Computed values

Within r²SCAN+rVV10, SiF$_{4}$/Si(100)-(2×1) with OH and H on opposite ends of each dimer and every OH on the same side of the row (molecularly adsorbed at 0.85 per nm²) is found to have a distortion energy of the surface on adsorption of 0.03 eV, an adsorbate preparation energy of 0.06 eV, an interaction energy of the deformed adsorbate and surface of -0.52 eV, a nonlocal dispersion contribution to the adsorption energy of -0.21 eV, an adsorption ΔZPE of 0.02 eV and a highest normal-mode wavenumber of the adsorbate in the harmonic approximation of 1027 cm^-1. Within r²SCAN+rVV10, Si$_{2}$Cl$_{6}$ on the silanol-free α-quartz SiO$_{2}$(0001) surface terminated by Si–O–Si bridges (molecularly adsorbed at 0.70 per nm²) is found to have a distortion energy of the surface on adsorption of 0.00 eV, an adsorbate preparation energy of 0.07 eV, an interaction energy of the deformed adsorbate and surface of -0.49 eV and a nonlocal dispersion contribution to the adsorption energy of -0.38 eV. TiBr4 adsorbed on fluorinated α-Al2O3(0001), with 15.3 bridging F per nm² (coverage 0.73 per nm², intact) was studied in r²SCAN+rVV10, where its distortion energy of the surface on adsorption equals 0.00 eV, its adsorbate preparation energy equals 0.00 eV, its interaction energy of the deformed adsorbate and surface equals -0.38 eV, its nonlocal dispersion contribution to the adsorption energy equals -0.31 eV, its adsorption ΔZPE equals 0.01 eV and its highest normal-mode wavenumber of the adsorbate in the harmonic approximation equals 397 cm^-1. B2H6 adsorbed on amorphous HfO2 with 6.7 OH per nm² (coverage 0.84 per nm², intact) was studied in r²SCAN+rVV10 (remark: one small patch, and a learned potential made the glass), where its distortion energy of the surface on adsorption equals 0.01 eV, its adsorbate preparation energy equals 0.01 eV, its interaction energy of the deformed adsorbate and surface equals -0.59 eV and its nonlocal dispersion contribution to the adsorption energy equals -0.30 eV.